ωB97X-D3(BJ) run on gaseous SnH3(NHtBu)⁻, doublet, anion of: (tert-butylamido)trihydridotin (remark: the ion is at best metastable) finished: maximum integrated Hirshfeld spin density on one terminal H atom directly bound to the central Sn = 0.19, Hirshfeld spin population on the tert-butylamido ligand = 0.31
r²SCAN+rVV10 run on wurtzite GaN with Be on 18.8% of the cation sites and compensating vacancies on 6.25% of the N sites, stress-free, one quasi-random Ga39Be9N45 cell, uniform polarization reversal through the layered hexagonal structure (remark: this method missed its lab check; real films switch at far lower fields) finished: ideal coercive field from the steepest point of the switching energy profile, forward = 47.7 MV/cm, intrinsic coercive field for backward switching, from the steepest slope of the energy path = 43.2 MV/cm
HSE06 on r²SCAN+rVV10 geometries run on antipolar Pbca-Hf0.5Zr0.5O2 with 6.25% of the host cations replaced by cerium, epitaxially strained to the (111) plane of the polar phase at 0% biaxial strain, in its own lowest-energy orientation, single Hf15Zr15Ce2O64 SQS (remark: not checked against measurements) finished: highest occupied energy level vs. that of the ferroelectric Pca2_1 film, aligned on the anions = -0.11 eV, ΔE_CBM vs polar Pca21 film (anion alignment) = 0.02 eV
LAK run on β-BW, r2SCAN-optimized geometry with lattice parameters c < a < b finished: ρλ along the a axis at constant λ = 9.12 ×10⁻¹⁶ Ω m², ρ₀λ product along b (constant mean free path approximation) = 7.65 ×10⁻¹⁶ Ω m², ρ₀λ product along c (constant mean free path approximation) = 5.70 ×10⁻¹⁶ Ω m², ρ0λ from the directionally averaged conductivity in the constant-mean-free-path approximation = 7.22 ×10⁻¹⁶ Ω m²
ωB97M-V//ωB97X-D3(BJ) run on the gas-phase ligand exchange Ru(CH3)Cp(CO)2 + AlH3 → RuH(CH3)(CO)2 + AlH2Cp (remark: not checked against measurements) finished: enthalpy of the singlet transition state for step 2 of 2 relative to the separated reactants at 298 K = -6.3 kJ mol⁻¹
B3LYP-D4/C-PCM run on first transition state in the aqueous cleavage of the B-O bond of BF2-OSi(OH)3 (a cluster model of borosilicate glass) by HF, 3 further explicit waters, etchant at 1 mol/L, associative path; at this point: B-F forms and H transfer finished: length of the B–O bond to the leaving group = 1.344 angstrom, imaginary frequency magnitude = 95 1/cm, B-F distance (forming bond) = 2.216 angstrom, angle θ between the incipient bond and the bond to the leaving group (LG) = 98 degrees
detailed balance with unit sticking on rev-vdW-DF2 run on adsorbed atomic Cl on Si-terminated IrSi(011) (cell with b < a < c) (remark: this method missed its lab check on binding energies) finished: log10 of the thermal desorption rate constant k_des in s⁻¹ at 200 °C = -24.2, log10 of the thermal desorption rate constant k_des in s⁻¹ at 300 °C = -17.6, log10 of the thermal desorption rate constant k_des in s⁻¹ at 400 °C = -12.9
RPBE//rev-vdW-DF2 run on elementary step SiI3N(C(CH3)(NCH3))(CH3)* → SiI3* + Me-amd* on the silicon-terminated (111) surface of CoSi2, Me-amd: N,N'-dimethylacetamidinate (remark: not checked against measurements; a lower, chelated state may have been missed) finished: reaction energy at infinite separation of the adsorbed species = -1.08 eV
vdW-DF2 run on SiI4 adsorbed on bare Ru(0001), coverage 0.99 per nm², reacted: split into Si (on Ru) and 4 × I (on Ru), 4 I-Si bonds opened finished: shortest bond from adsorbate Si to surface Ru = 2.35 angstrom
BEEF-vdW on rev-vdW-DF2 geometries run on bare Cu(100), ordered monolayer of the phosphonic acid C12H27O3P (R-PO(OH)2 → RPO3* + H2, R = dodecyl), 5.26 molecules per nm², 2 per cell (remark: this kind of calculation missed its lab check; such changes were mostly too negative) finished: Φ_coated − Φ_uncoated = 0.57 eV
RPBE + harmonic transition-state theory on rescaled rev-vdW-DF2 geometries and vibrations run on outward diffusive transport of N at the mixed Ni–Si termination of NiSi(111), axes b < a < c, the most weakly bound atom of an adsorbed layer of 5.2 N atoms/nm² (4 per cell), with the others left on the surface, from its most stable site 2.15 to 4.3 Å deep to that up to 2.15 Å deep (remark: not checked against measurements; the layer reconstructs the surface, and other reconstructions may be lower) finished: log₁₀ k (T = 200 °C, k in s⁻¹) = 4.2, log₁₀ k (T = 300 °C, k in s⁻¹) = 5.8, log₁₀ k (T = 400 °C, k in s⁻¹) = 6.8
scalar-relativistic LDA run on an isolated pair of neutral K and Y atoms, lowest electronic state found, relative to the separate atoms (remark: not checked against measurements) finished: interaction energy ΔE_int at 1.2 Å = 62.95 eV, interaction energy ΔE_int at 1.3 Å = 43.67 eV, interaction energy ΔE_int at 1.4 Å = 30.52 eV, interaction energy ΔE_int at 1.5 Å = 21.37 eV, interaction energy ΔE_int at 1.6 Å = 14.90 eV, interaction energy ΔE_int at 1.8 Å = 7.114 eV
scalar-relativistic LDA run on chlorine–platinum neutral-atom pair in isolation, CM-frame energies, classical scattering off the repulsive wall of the lowest electronic state found (remark: not checked against measurements) finished: transport cross section at 100 eV = 4.00 Å², transport cross section at 300 eV = 2.58 Å², transport cross section at 1000 eV = 1.43 Å², transport cross section at 3000 eV = 0.735 Å²
ωB97X-D3(BJ) run on the reactant complex of the gas-phase reaction MoF6 + Si(NH2)(OSiH3)3 → Mo(NH2)F5 + SiF(OSiH3)3, singlet; second reactant: a molecular model of an amino group on oxide; surface modeled: silicon oxynitride finished: Mo-F bond length (bond that breaks during the reaction) = 1.88 angstrom, Mayer bond order (MBO) of the Mo–F bond cleaved during the reaction = 0.84, Si-N bond length (bond that breaks during the reaction) = 1.79 angstrom, Mayer bond order (MBO) of the Si–N bond cleaved during the reaction = 0.94, Mo-N internuclear distance for the bond formed in going from reactants to products = 2.25 angstrom, bond order (Mayer) of the Mo–N bond formed on going from reactants to products = 0.62
rev-vdW-DF2 run on unpassivated Si(100) reconstructed into asymmetric dimers with p(2×2) periodicity, band of the antisymmetric C-H stretch of CH3 bonded to N (the lower in wavenumber of 2 such; one mode per cell) at the reacting site after the step Hf(NEtMe)4 → Hf(NEtMe)3* + NEtMe*, 1.2 nm² supercell (remark: not checked against measurements; the product may have lower forms) finished: IIR per cell (E ⊥ surface) = 3.5 km/mol
r²SCAN-D4//PBE0-D3(BJ) run on gas-phase reaction Fe(acac)3 + NH3 → Fe(NH2)(acac)2 + Hacac, acac: acetylacetonato (remark: not checked against measurements; the saddle lies below the separated products; a ground state's spin is unsure; a lower saddle may have been missed; the barrier from the reactants' complex may be much higher) finished: Δ‡H (one step, 298 K, from separated reactants) = 68.5 kJ mol⁻¹
r²SCAN+rVV10 run on phenol adsorbed on bare anatase TiO2(101), intact molecule, surface coverage 0.86 nm^-2 finished: shortest bond from adsorbate O to surface Ti = 2.39 angstrom, closest H···O hydrogen-bonding contact from adsorbate O-H to the acceptor O = 2.17 angstrom, largest change in C–O bond distance upon adsorption = 0.026 angstrom, largest change in O–H bond distance upon adsorption = 0.014 angstrom
r²SCAN-D4//ωB97X-D3(BJ) run on gas-phase dissociative electron attachment e⁻ + Al(EtCp) → Al + EtCp⁻ (remark: not checked against measurements) finished: thermochemical onset at 0 K = 2.23 eV
PBE0-D3(BJ)/SMD//B3LYP-D4 run on the aqueous cleavage of the Ge-O bond of Ge(OH)2F-OSiH3 (a cluster model of SiGe's oxide) by HF, 3 further explicit waters, etchant at 1 mol/L, associative path (remark: this method missed its lab check) finished: activation free energy at 25 °C (largest rise from the reactants or any earlier minimum) = 38.5 kJ mol⁻¹, log10 of the reaction rate per bond in 1/s from the Eyring equation at 25 °C with 1 M etchant = 6.0
r²SCAN+rVV10 run on amorphous SiO2 with 4.1 OH per nm², bis(cyclopentadienyl)ruthenium adsorbed on a full inhibitor layer of bis(dimethylamino)dimethylsilane (bound by SiMe2(NMe2)2 + H* → SiC4H12N* + C2H7N; 2.1 per nm²), less one molecule per cell,, 1.45 nm² cell (remark: one patch of a glass that a learned potential made; the reference layer relaxed to a lower form; the slab has a lower form) finished: minimum interatomic distance between H of the adsorbed molecule and O of the substrate surface = 2.36 angstrom, h(Ru) of the precursor above the uppermost heavy atom of the unperturbed layer = -0.3 angstrom, net Bader charge of the adsorbed molecule = 0.01 e
TASK on r²SCAN+rVV10 geometries run on 2H-WSe2 (P63/mmc) with Nb on 12.5% of the W sites (2.0×10²¹ cm⁻³), bulk layered crystal, periodic array of neutral dopants, at the undoped r2SCAN+rVV10 lattice, no spin-orbit coupling (remark: the same calculation in HSE06 missed its lab check) finished: calculated dopant-induced band-gap change ΔEg between host-derived band edges = -0.109 eV
r²SCAN+rVV10 run on free-standing GeO2(101) thin film (rutile, P42/mnm, 6 cation layers), 2×1 surface unit cell, area 46 Å², NH3 adsorbed on both sides, 1 on each (remark: not checked against measurements) finished: surface energy per unit area (mean of both faces, relative to the crystal and free NH3 at 0 K) = 1.4 J m-2, energy with respect to bulk rutile (P42/mnm) and gas-phase NH3 at 0 K = 335.4 meV per cation, total-energy change on adsorption per NH3 added to the pristine slab (negative if stabilizing) = -1.944 eV
r²SCAN ΔSCF run on a-InGaZnO4 obtained at a quenching rate of 270 K ps⁻¹, O atom (neighbours In at 2.18 Å (which has 5 O), In at 2.22 Å (5 O), In at 2.26 Å (6 O), In at 2.27 Å (5 O)), melt-quench model no. 8, without defects (remark: not checked against measurements; a learned potential made the glass) finished: ΔEB(O 1s) with respect to the pristine-film O average = -0.29 eV
r²SCAN+rVV10 run on Mo/1H-WS2 free-standing monolayer with one S2 double vacancy, both S atoms of a column removed (one Mo atom), at the saddle point for penetration through the sheet finished: ΔE_def(sheet) = 5.02 eV
LC-ωPBE-D3(BJ)/SMD//B3LYP-D4 with no outer waters run on aqueous conversion of [Zr(H3SiO4)2(OH)2(H2O)3] (pentagonal bipyramidal, singlet, ligand bound by 2 O, protonated at O ×6) to [Zr(H3SiO4)2(OH)2(H2O)] (trigonal bipyramidal, singlet, ligand bound by 2 O, protonated at O ×6), balanced by liquid water; ligand, in any protonation state: silicate (remark: not checked against measurements) finished: ΔG°(25 °C) = -12.1 kJ mol⁻¹
HSE run on zinc-blende AlAs (F-43m), As on Al's site, in its lowest form at each charge (remark: not checked against measurements) finished: defect relaxation volume in charge state +2 at EF = E_VBM = 2.5 Å^3, relaxation volume at charge +2, Fermi level at the bottom of the conduction band = -4.4 Å^3, slope of defect formation energy vs. (001) biaxial tensile strain, charge state +2, Fermi level at VBM = -12 meV/%, strain derivative of the defect formation energy under uniaxial tension along [110], charge state +2, Fermi level at the VBM = -6 meV/%
ωB97M-V//ωB97X-D3(BJ) run on dipolar dissociation (DD) channel e⁻ + AsH2(NH2) → [NH2]⁻ + [AsH2]⁺ + e⁻ (gas phase) (remark: not checked against measurements) finished: thermochemical onset at 0 K = 11.33 eV
LAK run on RhTe (P63/mmc) (remark: not checked against measurements) finished: ρλ along the a axis at constant λ = 12.9 ×10⁻¹⁶ Ω m², ρ₀λ product along c (constant mean free path approximation) = 7.77 ×10⁻¹⁶ Ω m², direction-averaged ρ₀λ product (constant mean free path approximation) = 10.6 ×10⁻¹⁶ Ω m²
r²SCAN + transition-state theory with r²SCAN vibrations run on HfSi2 (Cmcm), Hf-rich by 0.2 at.% (remark: this method missed its lab check on diffusion in compounds; a lower path may exist) finished: activation energy for net-transport (non-tracer) diffusion of whole formula units along the b axis at 300 °C = 3.75 eV, common logarithm of the b-axis net-transport diffusivity (not the tracer value) of whole formula units in cm²/s at 100 °C = -56.5, common logarithm of the b-axis net-transport diffusivity (not the tracer value) of whole formula units in cm²/s at 300 °C = -38.8, common logarithm of the b-axis net-transport diffusivity (not the tracer value) of whole formula units in cm²/s at 400 °C = -33.9, D0 for net transport of whole formula units (not tracer), ∥ b = 2e-06 cm²/s, b-axis activation volume for net diffusive transport of whole formula units (not tracer diffusion) = -1.57 atomic volumes
optB88-vdW//rev-vdW-DF2 run on elementary step Mo(NH3)Br3* → Mo(HBr)(NH2)Br2* on β-Mo2N(001) with Mo/N termination (remark: the same calculation in rev-vdW-DF2 missed its lab check; the barrier may be far too high, as the path may not begin at the reactant's lowest pose; only an estimate, as no saddle converged) finished: activation energy from the adsorbed reactant = 1.61 eV
ωB97M-V/SMD//B3LYP-D4 run on the sixth transition state in the aqueous cleavage of the Si-N bond of Si(NH2)2F-NHSiH3 (a cluster model of silicon nitride) by water, 4 further explicit waters, in pure water, associative path; at this point: Si-N breaks finished: Si-N Wiberg bond order (bond to the leaving group) = 0.16, intrinsic atomic orbital (IAO) charge on the Si center = 1.84 e, IAO charge q(N) of the leaving atom = -0.99 e
rev-vdW-DF2//r²SCAN+rVV10 run on GaF3(01-12) at its fivefold site, reaction Ga(HCOO)2* + F* + HCOOH(g) → Ga(HCOO)3* + HF(g) at a top Ga atom (originally bonded to 5 F), 2.01 nm² cell (remark: not checked against measurements; a state may be metastable) finished: reaction energy of ligand uptake = 0.41 eV